Calculated properties

IrTeI in C2/m, temperature: 300 by r2SCAN+rVV10 → κ_lat along the highest-conductivity axis (T = 300 K, r2SCAN+rVV10) 16.7 W m-1 K-1, lowest directional κL at 300 K (r2SCAN, phonon BTE) 0.81 W m-1 K-1, maximum-to-minimum directional phonon thermal conductivity ratio at 300 K from vdW-corrected r²SCAN 20.6, average lattice thermal conductivity κL at 300 K without isotope scattering (Boltzmann transport equation, r2SCAN) 10.26 W m-1 K-1, mean phonon Γ/ω (r2SCAN+vdW, 300 K) 0.6 %, wave-like tunneling fraction of the lattice thermal conductivity at 300 K from the Boltzmann transport equation with r2SCAN 0.0 %
ZrIBr in P-6m2, temperature: 300 by r2SCAN+rVV10 → κ_lat along the highest-conductivity axis (T = 300 K, r2SCAN+rVV10) 16.2 W m-1 K-1, lowest directional κL at 300 K (r2SCAN, phonon BTE) 0.80 W m-1 K-1, maximum-to-minimum directional phonon thermal conductivity ratio at 300 K from vdW-corrected r²SCAN 20.4, average lattice thermal conductivity κL at 300 K without isotope scattering (Boltzmann transport equation, r2SCAN) 11.23 W m-1 K-1, mean phonon Γ/ω (r2SCAN+vdW, 300 K) 0.6 %, wave-like tunneling fraction of the lattice thermal conductivity at 300 K from the Boltzmann transport equation with r2SCAN 0.0 %
La2GeBr2 in R-3m, temperature: 300 by r2SCAN+D4 → κ_lat along the highest-conductivity axis (T = 300 K, r2SCAN+rVV10) 5.8 W m-1 K-1, lowest directional κL at 300 K (r2SCAN, phonon BTE) 0.64 W m-1 K-1, maximum-to-minimum directional phonon thermal conductivity ratio at 300 K from vdW-corrected r²SCAN 9.1, average lattice thermal conductivity κL at 300 K without isotope scattering (Boltzmann transport equation, r2SCAN) 4.16 W m-1 K-1, mean phonon Γ/ω (r2SCAN+vdW, 300 K) 1.1 %, wave-like tunneling fraction of the lattice thermal conductivity at 300 K from the Boltzmann transport equation with r2SCAN 2 %
ZrBrCl in P-3m1, temperature: 300 by r2SCAN+rVV10 → κ_lat along the highest-conductivity axis (T = 300 K, r2SCAN+rVV10) 25.4 W m-1 K-1, average lattice thermal conductivity κL at 300 K without isotope scattering (Boltzmann transport equation, r2SCAN) 18.22 W m-1 K-1, mean phonon Γ/ω at 300 K (r2SCAN BTE) 0.5 %, thermal-conductivity-weighted median phonon mean free path at 300 K from r2SCAN BTE calculations 56.9 nm
ordered Ta0.5Nb0.5SCl in P3m1, temperature: 300 by r2SCAN+rVV10 → κ_lat along the highest-conductivity axis (T = 300 K, r2SCAN+rVV10) 68.6 W m-1 K-1, maximum-to-minimum directional phonon thermal conductivity ratio at 300 K from vdW-corrected r²SCAN 38.6, average lattice thermal conductivity κL at 300 K without isotope scattering (Boltzmann transport equation, r2SCAN) 47.56 W m-1 K-1, mean phonon Γ/ω (r2SCAN+vdW, 300 K) 0.3 %, 4ph scattering rate Γ_4ph normalised by the total rate for heat-carrying modes at 300 K (BTE with r2SCAN force constants) 3 %, thermal-conductivity-weighted median phonon mean free path at 300 K from r2SCAN BTE calculations 127.8 nm